DFT results

## (1̄11) facet of monoclinic HfO₂ bearing 2.3 terminal and 2.3 bridging hydroxyl (OH) groups per square nanometer, reaction OH* + aniline → NHPh* + H2O, 1.31 nm² cell
r²SCAN+rVV10 results
remark: an unconfirmed saddle
H-O distance at the transition state (a bond that the reaction forms): 1.06 Å
Hf-N distance at the transition state (a bond that the reaction forms): 2.27 Å
N-H distance at the transition state (a bond that the reaction breaks): 1.66 Å
Hf-O distance at the transition state (a bond that the reaction breaks): 2.22 Å
lower bound on the transition state's imaginary frequency: 54 cm-1

## F⁻ attack on the germanium model cluster Ge(GeH₃)₃-GeH₃ with Ge–Ge bond rupture in aqueous solution, 3 further explicit waters, etchant at 1 mol/L, direct path with no adduct
ωB97M-V/C-PCM//B3LYP-D4 results
remark: this method missed its lab check
Gibbs energy of the reactant complex relative to the separated reactants (25 °C): 50.0 kJ/mol
Gibbs energy of the intermediate relative to the separated reactants (with the bond broken and a new group on the center, 25 °C): 140.5 kJ/mol
Gibbs energy of the second transition state relative to the separated reactants (Ge-O forms and H transfer, 25 °C): 164.6 kJ/mol
Gibbs energy of the product complex relative to the separated reactants (25 °C): 82.4 kJ/mol

## aqueous conversion of [Cd(C2O4)(H2O)4] (octahedral, singlet, ligand bound by 2 carboxyl O) to [Cd(C2O4)(H2O)3] (trigonal bipyramidal, singlet, ligand bound by 2 carboxyl O), balanced by liquid water; ligand, in any protonation state: oxalate
r²SCAN-D4/SMD//B3LYP-D4 with no outer waters results
remark: not checked against measurements
standard Gibbs energy change at 25 °C: 8.8 kJ/mol

## gaseous [(InBr3)2]⁻, doublet, anion of: indium tribromide dimer
ωB97X-D3(BJ) results
lowest Hirshfeld spin population on one Br atom: 0.00
highest Hirshfeld spin population on one Br atom: 0.16